## InGaZnO₄ in the amorphous phase, Zn atom (bonded to 5 O; 3.62 Å from the defect) at an O vacancy holding one H (charge +1; as H on metal; the missing O was bonded to 2 In and 1 Zn; nearest metals In at 2.1 Å, In at 2.1 Å, Zn at 2.3 Å, Ga at 2.9 Å and Zn at 3.1 Å)
LAK on r2SCAN geometries results
remark: such values missed their lab check; a learned potential made the glass; the structure isn't a minimum in HSE06
electric quadrupole interaction constant C_Q(⁶⁷Zn): -15.4 MHz